DFT results

| Crystal | Space group | System | Method | Remark | Mean electron effective mass [m_e] | expt. |
|---|---|---|---|---|---|---|
| H2 Se1 Sr2 | C2/m | - | HSE06 | - | 0.40 | - |
| Al2 Cu2 Se1 Te3 | Cm | - | PBEsol | doubtful: the gap is so narrow that the bands may be inverted | 0.10 | - |
| Hg2 Mg2 S3 Se1 | Pm | - | mBEEF | - | 0.21 | - |
| H1 Mg1 Ra1 Sb1 | P3m1 | - | PBEsol | - | 0.25 | - |
| H2 Mg2 P1 Ra2 Sb1 | Pm | - | SOGGA | - | 0.31 | - |
| In2 S2 Se1 Si1 | P-1 | - | HISS | doubtful | 0.41 | - |
| Sc2AsPO6 | R3m | - | SOGGA11 | - | 2.55 | - |
| As1 N1 Pt1 | P2_13 | - | PBEsol | - | 0.33 | - |
| Bi1 F1 Se2 Sr1 | P4/nmm | two-dimensional crystal, 1L | rVV10 | - | 0.13 | - |
| Li1 Nb1 Os1 Sn1 | F-43m | - | r2SCAN+D3(BJ)-ATM+SOC | - | 0.38 | - |
| rhombohedral As2Te3 | - | - | MVS | - | 0.16 | As2Te3 (C2/m): electron mass = 0.36 m_e (300 K) |
| NaF3 | R-3m | - | PBEsol | - | 1.95 | - |
| Br2 Cl2 Cs2 Pb1 | I4/mmm | - | MS-PBEl | - | 0.34 | - |
| Al2 B1 Ga1 Li4 Se8 | C2 | - | r2SCAN | - | 0.46 | - |
| B2 N1 P1 | Pmc2_1 | - | HLE17 | doubtful | 0.37 | - |
| MgLi2SiSeS3 | Cm | - | TASK | - | 0.51 | - |
| Hg1 Mg2 Se4 Zn1 | Cm | - | PBEsol | - | 0.11 | - |
| In3 S6 Sb1 | P2_1/m | - | PBEsol | - | 0.36 | - |
| Mn3Al3SiGe2 | Fmm2 | - | PBEsol | doubtful | 0.96 | - |
| As5 P3 Zn4 | P1 | - | TASK | - | 0.53 | - |
| InGaSTe | P-3m1 | - | r2SCAN+D3(BJ) | doubtful: the gap is so narrow that the bands may be inverted | 0.13 | - |
| Hg6As3PCl4 | P1 | - | vdW-DF-C09 | - | 0.30 | - |
| RbAg2AuSe2 | C2/m | - | PBEsol | - | 0.34 | - |
| Al3 As5 Ga1 In1 | Cm | - | PBEsol | - | 0.07 | - |